With DFT (r2SCAN), we obtain for BaMg9Pt2 (I41/amd) a plasma frequency of 3.05 eV, a rms Fermi velocity of 3.51 ×10⁵ m/s, a resistivity times mean free path of 20.8 ×10⁻¹⁶ Ω m², a lowest plasma frequency of 2.87 eV, a highest plasma frequency of 3.14 eV and a resistivity times mean free path along best axis of 20.0 ×10⁻¹⁶ Ω m².
Calculations on NH5FeBP2O9 (P2_1/c) with r²SCAN+U yield a formation energy of -1.81 eV/atom.
With DFT (r2SCAN), we obtain for tetragonal yttrium orthoniobate a field gradient Vzz (O) of 1.56 ×10²¹ V/m², a field gradient's asymmetry (O) of 0.17, a quadrupole coupling size (O) of 0.967 MHz and a highest NQR line (O) of 0.289 MHz.
With hybrid DFT (HSE06), we obtain for Cu2BaCs2H6 (C2/m) a computed least direct gap of 2.40 eV and a computed band gap with spin-orbit coupling of 2.38 eV.